{"formula": "Co2AuCu", "sg": "P4/mmm, no. 123", "xc": "r²SCAN-L", "net magnetic moment [μB/atom]": 0.9}